silicon dioxide (space group I4_1/amd), at 8 GPa
functional: PET-OMAD-S+D3(BJ) (machine-learned potential)
enthalpy relative to the Ibam structure: -453.5 meV/atom